At the PBEsol+D3(BJ) level, the rhombohedral K2ClI(11-20) surface (space group R-3m, no. 166) (t_film = 11.4 Å) (remark: doubtful: it includes the strain energy of another functional's geometry) shows an E_surf of 0.4 J/m2.